DFT results

| Crystal | Symmetry | System | Method | Remark | Result |
|---|---|---|---|---|---|
| tetragonal La2InO2 | I4/mmm | (001) biaxial strain, ε = +0.8% | HSEsol | - | density of states within about 0.2 eV of the Fermi energy 0.622 states/eV per atom; E(ε) − E(0) 1.240 meV atom⁻¹; average of the two in-plane principal stresses (tension taken as positive) 0.885 GPa |
| cubic Li9NO3 | Pm-3m | - | DFT-PBEsol | - | second-order elastic constant C44 64.51 GPa; median optical transition energy E_med 7.548 eV; Poisson's ratio (Hill) 0.161; longitudinal sound velocity vl (polycrystalline) 9.072 km/s; speed of sound (shear waves, polycrystal) 5.767 km/s; Debye temperature (elastic) 936.7 K |
| tetragonal Hf3Pb2 | P4/mbm | - | SevenNet-l3i5 (machine-learned potential) | - | mean atomic volume 23.3 Å³ per atom |
| tetragonal Au4Zn2Al | I4/mmm | +2.4% (001) biaxial strain, out-of-plane dimension fixed | SCAN+rVV10 | - | density of states within about 0.2 eV of the Fermi energy 0.287 states/eV per atom |
| tetragonal Mg2CdZn2Se5 | I-4m2 | - | r2SCAN0 | - | computed band gap 3.44 eV |
| monoclinic CsKTi2O12I2 | C2 | (001) biaxial strain, ε = +0.8% | DFT-HSE06 | - | computed band gap 3.78 eV |
| CsKTeF6 | P312 | +1.2% shear strain between [0001] and [11-20] | DFT-r2SCAN | - | onset energy of strong light absorption (abs. coeff. 10/μm) 4.649 eV; R at 589 nm 4.694 %; RI at 589 nm 1.553; extinction coefficient at 589 nm 0.000; RI at 193 nm 1.344; extinction coefficient at 193 nm 0.001 |
| monoclinic Pd8Sn2Bi | C2/m | under uniaxial strain of -1.6% in the [100] direction | DFT-r2SCAN | - | mean atomic volume 16.9 Å³ per atom |
| hexagonal CaCuAs | P6_3/mmc | - | DFT (LDA) | - | density of states within about 0.2 eV of the Fermi energy 0.149 states/eV per atom |
| orthorhombic CoAu2CuGe2 | Immm | - | PET-OMat-S (machine-learned potential) | - | mean atomic volume 15.8 Å³ per atom |
| monoclinic C7H11NO4 | P2_1 | - | r2SCAN+D3(BJ) | - | minimum first-shell distance around N 1.333 Å; distance from N to its farthest first-shell neighbor 1.466 Å |
| monoclinic InGaAlSe3 | Cm | - | rev-vdW-DF2 | - | electron effective mass 0.27 mₑ |
| monoclinic C2H6Hg | P2_1/c | - | r2SCAN+D3(BJ)-ATM | doubtful | mh* (harmonic average over directions) 2.203 mₑ |
| C6H8O4 | P1 | at 4 GPa | r2SCAN+D4 | doubtful | mh* (harmonic average over directions) 4.159 mₑ |
| triclinic PtS2Cl6 | P-1 | pressurized to 1 GPa | TASK | - | electron effective mass 0.85 mₑ |
| orthorhombic PbSnS2 | Amm2 | +1% (001) biaxial strain, out-of-plane dimension fixed | MS0 | - | electron effective mass 0.22 mₑ |
| NbPt4SSe9 | P3m1 | - | DFT-HSE06 | - | computed band gap 0.00 eV |
| Pt10FeNi | P2/m | - | mBEEF | not the ground state | density of states within about 0.4 eV of the Fermi energy 0.828 states/eV per atom; spin polarization near EF -13.60 %; highest spin magnetic moment among all atomic sites 3.527 μB |
| Cu2SnTe3 | Imm2 | at 2 GPa | r2SCAN+D3(BJ) | - | computed band gap 0.00 eV |
| tetragonal MgHgSn2As4 | I-4 | - | WC | - | mean atomic volume 28.5 Å³ per atom |
| tetragonal Ti2Mn2Co2GaAl | P-4m2 | - | DFT (LDA) | - | density of states within about 0.2 eV of the Fermi energy 1.065 states/eV per atom; spin polarization near EF -81.34 %; G_Hill 106.8 GPa; E_VRH 274.8 GPa; second-order elastic constant C11 363.0 GPa; second-order elastic constant C12 125.1 GPa |
| monoclinic Sr5BiPO2 | Cm | - | DFT-r2SCAN | - | mh* (harmonic average over directions) 1.010 mₑ; median optical transition energy E_med 3.989 eV |
| tetragonal Y2Pd5Si2 | P4/mmm | - | rev-vdW-DF2 | - | computed band gap 0.00 eV |
| tetragonal Ag3Zn2F7 | I4/mmm | - | HSE06+BSE | - | lowest direct exciton binding energy 0.946 eV; refractive index n at 589 nm with electron-hole interaction 1.692 |